Calculated properties

Q: What does optB88-vdW//r2SCAN+rVV10 give for the reaction Si(nPr)(OMe)3 → Si(nPr)(OMe)2* + OMe* (opening one of the surface's Si-Si bonds; Si(nPr)(OMe)3 = trimethoxy(propyl)silane) on Si(100)-(2×1), with one H on each dimer atom (1.18 nm² cell) (remark: r2SCAN+rVV10 missed its lab check on barriers)?
A: The activation energy from the adsorbed state is 1.61 eV and the apparent activation energy relative to the separated reactants is 0.90 eV.

Task: estimate the r2SCAN+rVV10 result for the reaction O-Hf(MeCp)2(OMe)* + NH3 → O-Hf(MeCp)2(NH2)* + MeOH (co-reactant's ligand exchange; following O-H* + Hf(MeCp)2Me(OMe) → O-Hf(MeCp)2(OMe)* + CH4; the grafted Hf is bonded to one O of the surface) on hydroxylated α-cristobalite SiO₂(101) with 4.9 single silanols per nm² (lateral cell area of 1.63 nm²) (remark: this method missed its lab check on barriers; a higher saddle may lie on the way; a lower path may exist).
Answer: activation barrier relative to the adsorbed state 1.40 eV, TS energy vs. separated reactants 0.90 eV and reverse barrier relative to an intermediate state 0.95 eV